Task: estimate the PBE+U result for orthorhombic Ca4ZrCr3O12 (space group Cmmm).
Answer: formation energy -2.79 eV per atom

Q: What does DFT (LDA) give for cubic MgLiSn (space group F-43m)?
A: The density of states within about 0.2 eV of the Fermi level is 0.419 states/eV per atom and the mean Fermi velocity is 8.541 10⁵ m/s.

Task: estimate the PET-OMat-S (machine-learned potential) result for monoclinic TaMnGe4 (space group C2/m) ([010] axis strained uniaxially by -1.2%).
Answer: volume 15.3 Å³ per atom

Task: estimate the DFT-PBEsol result for monoclinic MnBiS2Cl (space group C2/m) (biaxially strained by +1% in the (001) plane).
Answer: longest distance from Bi to its first shell of neighbours 2.951 Å and strain normal to the (001) plane -0.783 %